Simulation summary

With DFT-PBEsol, we obtain for the band of the Mo-O stretch of O bonded to Mo (one mode per cell) at the reacting site after the step MoO2Cl2 → MoO2Cl* + Cl* on bare anatase TiO₂(101) surface (supercell cross-section 1.2 nm²) (remark: such values missed their lab check in r2SCAN+rVV10; the product may have lower forms) a harmonic vibrational frequency of 1019 cm^-1.

With DFT (r2SCAN), we obtain for an In atom (bonded to 5 O; 2.69 Å from the defect) at interstitial H (charge -1; as a hydroxyl; nearest metals In at 2.4 Å, In at 2.7 Å, In at 2.7 Å, In at 3.3 Å and In at 3.4 Å) in amorphous InZnO_x (In/Zn = 2/1) (remark: such values missed their lab check, which had only other elements; a learned potential made the glass; it may ionize in a larger cell; metals trap two of the electrons, and in HSE06 such forms are almost never as stable as charge +1) a ¹¹⁵In C_Q of 167 MHz and a quadrupolar asymmetry parameter ηQ of 0.52.

With HSE06 ΔSCF on r²SCAN+rVV10 geometries, we obtain for a surface O atom (bonded to H and 2 Al, and to Ti of the adsorbate; donating 2 H bonds to O; 0.2 Å above the adsorbate-free surface's top heavy atom) beside intact adsorbed Ti(OMe)4 on hydroxylated α-Al2O3(0001), with 15.3 bridging OH per nm² (coverage 0.73 per nm²) (remark: its lab check passed, but had no case like this) an O 1s core-level binding energy (CLBE, from the surface's pre-adsorption vacuum level, aligned to one measured peak) of 535.85 eV and an O 1s chemical shift referenced to the substrate's own O 1s line of 1.70 eV.

Calculations on the rearranged defect that began as N on Al's site in RuAl (space group Pm-3m) with LAK + defect scattering theory (remark: not checked against measurements; a host atom left its site as it relaxed) yield a residual resistivity per atomic percent in the dilute limit of 16.0 μΩ cm per at.%.

Calculations on a self-supporting film (orientation (0001), thickness 2.06 nm) of Pd₂Al₃ (space group P3̄m1) (20-atomic-layer slab, both surfaces Al-terminated, unrelaxed spacing of 1.02 Å to the subsurface Pd layer, T = 300 K, transport along [112̄0]) with DFT (r2SCAN) (remark: not checked against measurements) yield a ballistic conductance per unit width for a Fermi level shift of -0.2 eV of 14.2 G₀/nm, a ballistic conductance per unit width for a Fermi level shift of -0.1 eV of 13.6 G₀/nm, a ballistic conductance per unit width for a Fermi level shift of +0.1 eV of 13.5 G₀/nm and a ballistic conductance per unit width for a Fermi level shift of +0.2 eV of 13.6 G₀/nm.

Calculations on randomly distributed substitutional Sn on Si sites in nickel monosilicide (space group Pnma) (concentration 6% on the silicon sublattice, 3.1 per 100 sites overall) with LDA on PBEsol geometries yield a density of states at the Fermi level of 0.27 states/(eV atom).

Calculations on an O atom (bonded to 4 In at 2.07 to 2.33 Å) in a-InGaZnO (In:Ga:Zn = 10:1:1) (pristine structure from quench run 6) with DFT (r2SCAN) (remark: such values missed their lab check; a learned potential made the glass) yield a ¹⁷O NMR quadrupolar coupling parameter C_Q of 1.63 MHz and a quadrupolar asymmetry parameter ηQ of 0.56.

Calculations on an ordered monolayer of the phosphonic acid C11H26NO3P (R-PO(OH)2 → RPO3H* + ½ H2, R = 11-aminoundecyl) on clean Cu(100) (molecular coverage 5.26 nm⁻², 2 per periodic cell) with BEEF-vdW on rev-vdW-DF2 geometries (remark: not checked against measurements) yield a Φ_bare of 4.73 eV.

Calculations on S on O's site next to a vacancy of Si in alpha-quartz SiO2 (space group P3221) (charge +1, spin 1/2, about C1 symmetry, nucleus: S with 2 O at 1.57 to 1.59 Å, part of the defect and with the most spin) with hybrid DFT (HSE06) (remark: this charge is never the stable one; the sign means little, as η is near 1) yield a ³³S NQCC of 37.6 MHz and an electric field gradient asymmetry parameter of 0.98.

Calculations on the etch step *RuCl3 + *Cl → RuCl4(g) (the Ru is an adatom, and takes Cl from the terrace) on Ru(101̄0) at a terrace loading of 6.5 Cl/nm² (0.92 nm^2 surface supercell) with RPBE//r²SCAN+rVV10 (remark: not checked against measurements; its electronic state is in doubt; r2SCAN+rVV10's magnetism here may be an artefact) yield a ΔE_rxn before desorption of the products of 0.31 eV.

Calculations on a C atom (in CH3; bonded to 3 H, and to Zn of the surface) of the adsorbed product of the step AlMe2(OiPr) → AlMe(OiPr)* + Me* on bare (101̄0) facet of hexagonal wurtzite ZnO (coverage = 0.75/nm2) with r²SCAN+rVV10 (remark: the product may have lower forms) yield a C–H bond length of 1.09 angstrom, a bond length between adsorbate C and surface Zn of 1.96 angstrom and a height h above the top non-H atom of the adsorbate-free slab of 2.1 angstrom.

Calculations on a Si atom (bonded to 1 F at 1.58 Å, 2 O at 1.64 to 1.66 Å and 1 N at 1.76 Å; bonded to the added F; 2.5 Å into the amorphous Si4O5N2 from the interface) at an O vacancy with added 2 F (charge 0; 1.5 Å into the amorphous Si4O5N2 from the interface) in a stack of Si₄O₅N₂-on-silicon system with (001) substrate orientation with PBEsol ΔSCF on HSE06 geometries (remark: atoms' shifts narrowly missed their lab check; one small model of the interface; the frozen core made Si's shifts 12% too large in test molecules; includes this model's interface dipole) yield a Si 2p core-level shift relative to the mean binding energy inside defect-free Si of 3.99 eV, a Si 2p initial-state shift with respect to the average binding energy in the interior of the silicon without the defect of 2.06 eV and a contribution of final-state effects to ΔEB(Si 2p), measured from the mean EB inside the Si without the defect of 1.93 eV.

Calculations on GaAlAs2 (P-4m2) with Cd on 6.25% of the Al sites (6.8×10²⁰ cm⁻³) (ordered alloy, periodic array of neutral dopants, at the undoped r2SCAN lattice, no spin-orbit coupling) with DFT (r2SCAN) (remark: the same calculation in HSE06 missed its lab check) yield an optical mass for E ∥ c in the rigid-band model of the undoped crystal at matched hole density of 0.482 m₀ and a m*_opt ⊥ c (rigid-band model of the undoped host at the same hole density) of 0.485 m₀.

Calculations on S on O's site next to Sr on Hf's site in monoclinic HfO2 (space group P21/c) (charge +1, spin 1/2, on the O site with 3 Hf at a mean 2.08 Å, about C1 symmetry, nucleus: Sr with 6 O at 2.25 to 2.51 Å and 1 S at 2.74 Å, part of the defect, 2.74 Å from the atom with the most spin) with r²SCAN on HSE06 geometries (remark: this charge is never the stable one) yield a ⁸⁷Sr quadrupolar coupling constant CQ of 79.6 MHz and an integrated spin magnetization in the atom's Voronoi volume of 0.020 electrons.

With DFT (r2SCAN), we obtain for Zr_Al in purple plague (space group Fm3̄m) (chemical-potential range limited by precipitation of the pure elements or by vacancies forming spontaneously, without other compounds as competing phases) (remark: not checked against measurements) a heat of solution of bulk zirconium at the Au-rich limit of -0.11 eV and a heat of solution of bulk zirconium at the Al-rich limit of 0.61 eV.

With HSE06 on r²SCAN geometries, we obtain for O-doped SiGe (F-43m, 7.3×10²⁰ cm⁻³, 3.12% of Ge sites substituted) (ordered alloy, periodic array of neutral dopants, at the undoped r2SCAN lattice, site symmetry mm2, no spin-orbit coupling) (remark: not checked against measurements) a doping-induced shift of the lowest VBM-derived level of -0.187 eV, a share of the valence-band-edge spectral weight in the lowest split level of 50 %, an Ev(doped) − Ev(undoped) for the second-lowest sublevel of the split edge of 0.038 eV, a spectral weight carried by the second-lowest component of the split valence band maximum of 30 %, a doping-induced shift of the third-lowest level into which the valence band edge splits of 0.940 eV and a spectral weight of the third-lowest level into which the valence band edge splits of 11 %.